## reaction Rh(SiH3)(CO)3(g) + e⁻ → Rh(SiH3)(CO)2(g) + CO⁺(g) + 2e⁻
B2GP-PLYP-D3(BJ)//ωB97X-D3(BJ) results
remark: not checked against measurements
Eth (thermochemical, 0 K): 15.40 eV

## m-hafnia, rhodium interstitial defect, spin magnetic moments of 1 and 0 μB in charge states +4 and +3, respectively
HSE06 + one-dimensional multiphonon theory results
remark: an unsure charge correction; the host also self-traps holes; the repulsion is overstated; such values missed their lab check badly, and real capture can be far faster
direct nonradiative multiphonon hole capture cross section at T = 300 K, initial charge state +3: 1.6e-23 cm²
direct nonradiative multiphonon hole capture cross section at T = 450 K, initial charge state +3: 3.6e-22 cm²
direct multiphonon rate coefficient for hole capture at T = 300 K into the defect with initial charge q = +3: 1.1e-16 cm³/s
activation energy of the hole capture cross section near 300 K for charge state +3: 0.21 eV